According to hybrid DFT (HSE06), a substitutional Al impurity at the Ti site in anatase TiO2 (charge 0, spin 1/2, about Cs symmetry, nucleus: O with 1 Al at 1.94 Å and 2 Ti at 2.07 to 2.28 Å, with the most spin) (remark: a lower, rearranged state exists) has an a_iso(¹⁷O) of -50.7 MHz, an anisotropic part b of the ¹⁷O hyperfine interaction (A∥ = a_iso + 2b) of -129 MHz, a ¹⁷O CQ of -14.4 MHz, an asymmetry parameter η of 0.21, a local spin population from Voronoi analysis of 0.879 electrons and a s-projected spin magnetization within the atom's PAW sphere of 0.013 electrons.
According to DFT (PBEsol), Ge on Ir's site in fcc Ir (space group Fm-3m) (remark: this method missed its lab check) has a relaxation volume of 0.3 Å3, a slope of the defect formation energy versus biaxial strain in the (111) plane (tensile positive) of -12 meV/% and a slope of defect formation energy vs. axial tensile strain, uniaxial stress in the [100] direction of -4 meV/%.
At the HSE06 (partly with r2SCAN force constants) + T-matrix and Boltzmann transport level, a substitutional Cu impurity at the Ga site in zinc-blende GaAs (space group F-43m, no. 216) (defects of charge -2, ignoring scattering from mobile carriers) (remark: the same calculation in r2SCAN missed its lab check on dopants that give free carriers; the defect's scattering is probably a little low; the change in the bonds probably reaches beyond the atoms calculated) shows a κL at room temperature with 1 × 10¹⁷ defects/cm³ of 46.2 W/(m K), a κL at room temperature with 1 × 10¹⁸ defects/cm³ of 46.0 W/(m K), a lattice thermal conductivity at room temperature for a defect concentration of 1 × 10¹⁹ cm⁻³ of 44.5 W/(m K), a lattice thermal conductivity at room temperature for a defect concentration of 1 × 10²⁰ cm⁻³ of 35.8 W/(m K) and a phononic thermal conductivity at room temperature with 1 × 10²¹ defects per cubic centimetre of 19.5 W/(m K).
According to r2SCAN-D4//ωB97X-D3(BJ), the gas-phase dissociative electron attachment e⁻ + cyclopentanone → C5H7O⁻ (SMILES O=C1[CH]CCC1) + H (remark: not checked against measurements) has a thermochemical threshold at 0 K of 2.20 eV.
At the ωB97X-D3(BJ) level, the reactant complex of the gas-phase reaction MoH2Cp2 + SiH3OSiOSiH3 → MoH(SiH(OSiH3)2)Cp2 (singlet; second reactant: a molecular model of a twofold Si, which is a silylene; surface modeled: silica) shows a ΔS(298 K, 1 bar) relative to separated reactants of -185.4 J/(mol K) and a Hirshfeld partial charge summed over the first reactant's atoms of 0.25 e.
According to transition-state theory on ωB97M-V//PBE0-D3(BJ), the gas-phase reaction AlH3 → AlH + H2 (remark: not checked against measurements) has a log10 k∞ (s⁻¹) at 200 °C of -15.9, a log10 k∞ (s⁻¹) at 300 °C of -10.6 and a log10 k∞ (s⁻¹) at 400 °C of -6.9.
At the hybrid DFT (HSE06) level, a H–N defect pair (H_{i}–N_{O}) in monoclinic ZrO2 (charge +1, spin 1/2, on the O site with 3 Zr at a mean 2.09 Å, about C1 symmetry, nucleus: O with 4 Zr at 2.17 to 2.32 Å and 1 H at 2.31 Å, 2.79 Å from the atom with the most spin) (remark: this charge is never the stable one) shows an a_iso(¹⁷O) of -2.44 MHz, an anisotropic part b of the ¹⁷O hyperfine interaction (A∥ = a_iso + 2b) of -1.80 MHz, a ¹⁷O CQ of -0.69 MHz, an asymmetry parameter η of 0.72, a local spin population from Voronoi analysis of 0.008 electrons and a site-projected net spin of p character (PAW sphere) of 0.007 electrons.
According to scalar-relativistic r2SCAN, an isolated neutral Si–In atom pair (spin-polarized (unrestricted), lowest state found) has a ⟨S²⟩ at 0.25 Å of 0.75, a ⟨S²⟩ at 0.3 Å of 3.76, a ⟨S²⟩ at 0.35 Å of 0.75, a ⟨S²⟩ at 0.4 Å of 0.75, a ⟨S²⟩ at 0.45 Å of 0.75 and a ⟨S²⟩ at 0.5 Å of 0.75.
At the HSE06 (relaxed in HSE06) level, interstitial oxygen in amorphous indium zinc oxide (In:Zn = 2:1) (peroxide site, bond lengths at q = 0: O–In 2.11 and 2.23 Å on one end, O–Zn 1.97 Å and O–In 2.20 Å on the other) (remark: a learned potential made the glass; not checked against measurements, and a related check on crystals missed; one site in one model) shows a U_eff of -0.74 eV.
At the r2SCAN-D4//ωB97X-D3(BJ) level, the gas-phase bond fission of SiHBr2 yielding SiBr2 + H (remark: not checked against measurements) shows an energy required to break the bond at T = 0 K of 2.21 eV.
At the transition-state theory on r2SCAN+rVV10 (no better than guessing on published processes) level, the initial uptake of Si2H6 with no inhibitor on bare Si(100), with buckled dimers (p(2×2)) versus amorphous Si2N2O with 1.7 NH2, 3.4 OH and 3.4 NH per nm² (p_precursor = 10 Pa) (remark: this method missed its lab check on sticking probabilities; first steps on ideal surfaces, not a film's selectivity; one patch of a glass that a learned potential made; the slab has a lower form; this approach missed its lab check on selectivity) shows a log10 uptake rate ratio (bare Si to Si2N2O) at 400 °C of 9.7.
According to DFT (r2SCAN), interstitial Ag in beta-Si3N4 (space group P63/m) (net spin 0 μB at charge -1 and 1 μB at charge -2) (remark: one charge is never the lowest (negative U); such energies were too low in their lab check) has an E_abs for electron photoemission to the conduction band from q = -2 (vertical) of 1.77 eV and a vertical optical emission energy, defect to valence band, charge -2 before capture of 3.22 eV.
At the transition-state theory on r2SCAN+rVV10 level, one CO molecule in amorphous hydrogenated silicon carbide (a-SiC:H) containing 42 at.% hydrogen (Si40C44H60 model) (passing through one cell's bottleneck ring (12 Si, 12 C), centered 1.31 Å from the nearest glass atom before insertion, nearest contact C···H = 2.06 Å) (remark: not checked against measurements; the glass is a bond-switching model; for the intact gas, which may also react with the glass; uncertain by an order of magnitude or more; a real film may be far more permeable) shows a log10 of that cell's dilute-gas permeability in mol/(m s Pa) at 25 °C of -48.5, a log10 of that cell's dilute-gas permeability in mol/(m s Pa) at 200 °C of -36.4 and a log10 of that cell's dilute-gas permeability in mol/(m s Pa) at 400 °C of -30.2.
According to harmonic transition-state theory on r2SCAN+rVV10//rev-vdW-DF2, the reaction Mo(Cp)* → Mo* + (Cp)* on Mo(321) (remark: the same calculation in rev-vdW-DF2 missed its lab check on barriers) has a 200 °C forward rate constant, log10(k/s⁻¹) of 8.0, a 300 °C forward rate constant, log10(k/s⁻¹) of 8.9, a 400 °C forward rate constant, log10(k/s⁻¹) of 9.5 and a log10 of the reverse rate constant in s⁻¹ at 300 °C, per site at unit coverages of 7.7.
At the DFT-LDA level, perovskite SrTiO3 with 3 Y for Sr and 3 Al for Ti in 8 formula units (one quasi-random cell, stress-free, space group P1, pseudocubic axes a ≤ b ≤ c) (remark: the same calculation in r2SCAN+rVV10 missed its lab check; the cell is polar, so this may be a frozen ferroelectric's response; omits the quantum motion that keeps real SrTiO3 non-polar) shows a soft-mode frequency along the a axis of 97 1/cm, a frequency of the soft mode polarized along b of 57 1/cm, a soft-mode frequency along the c axis of 207 1/cm, a soft-mode fraction of the ionic dielectric constant along a of 0.15, a soft-mode fraction of the ionic dielectric tensor component ε_ion,bb of 0.30 and a relative contribution of the soft mode to the lattice dielectric constant along c of 0.14.
According to RPBE, W-doped Ru(0001)/bcc Ta(110) coincidence interface (one impurity atom per 0.76 nm², near-coincidence match of 6:5 surface cells, in-plane rotation 19.5°, misfit accommodated by straining the tantalum 0.2% and -1.8%) (remark: the same calculation in r2SCAN missed its lab check; an idealized interface, with no sites tried inside the Ta; the conductor would break within itself first) has a solute-induced change in the work of separation per solute atom in the Rice-Wang model, solute on the Ta side after fracture (negative = embrittling) of 2.02 eV.